Calculated properties

Within HSE06, CdSiPBi (space group I212121) is found to have a directional harmonic mean hole mass ⟨1/m_h*⟩⁻¹ of 0.081 m₀.
HfTeSe2S2 (space group P-1) was studied in TASK, where its directional harmonic mean hole mass ⟨1/m_h*⟩⁻¹ equals 0.266 m₀.
Within HLE17, HgCd2MgSe4 (space group I-42m) is found to have a directional harmonic mean hole mass ⟨1/m_h*⟩⁻¹ of 0.384 m₀.
VLiNaKS4 (space group I-4) was studied in r2SCAN, where its directional harmonic mean hole mass ⟨1/m_h*⟩⁻¹ equals 1.224 m₀.
LiSeAsS (space group Pm) was studied in r2SCAN (remark: doubtful), where its directional harmonic mean hole mass ⟨1/m_h*⟩⁻¹ equals 0.299 m₀.
Within LDA, AlGa3Mg2O8 (space group R3m) is found to have a directional harmonic mean hole mass ⟨1/m_h*⟩⁻¹ of 1.413 m₀.
Within r2SCAN, AlInSc2N4 (space group Pm) (remark: doubtful) is found to have a directional harmonic mean hole mass ⟨1/m_h*⟩⁻¹ of 1.071 m₀.
Cd4Mg2S3Se3 (space group P3m1) was studied in r2SCAN, where its directional harmonic mean hole mass ⟨1/m_h*⟩⁻¹ equals 0.501 m₀.
CdZn3S3Te (space group Cm) was studied in mBJ (remark: doubtful), where its directional harmonic mean hole mass ⟨1/m_h*⟩⁻¹ equals 0.535 m₀.
Within PBEsol, ZrGeO4 (space group C2221) (remark: doubtful) is found to have a directional harmonic mean hole mass ⟨1/m_h*⟩⁻¹ of 2.894 m₀.
Y4SiGe3O14 (space group Pm) was studied in SOGGA11 (remark: doubtful), where its directional harmonic mean hole mass ⟨1/m_h*⟩⁻¹ equals 4.591 m₀.
Within r2SCAN, Be5STe4 (space group Imm2) is found to have a directional harmonic mean hole mass ⟨1/m_h*⟩⁻¹ of 0.350 m₀.
Within r²SCAN+D3(BJ), TaRbOI2Br2 (space group C2) (remark: doubtful) is found to have a directional harmonic mean hole mass ⟨1/m_h*⟩⁻¹ of 0.777 m₀.
Within mBEEF, HgNa2Cs2As2 (space group R-3m) (remark: doubtful) is found to have a directional harmonic mean hole mass ⟨1/m_h*⟩⁻¹ of 1.867 m₀.
Within r²SCAN+D4, MgPO3 (space group R-3) is found to have a directional harmonic mean hole mass ⟨1/m_h*⟩⁻¹ of 2.641 m₀.
IrLiNa2Br6 (space group P-3m1) was studied in PBEsol, where its directional harmonic mean hole mass ⟨1/m_h*⟩⁻¹ equals 1.918 m₀.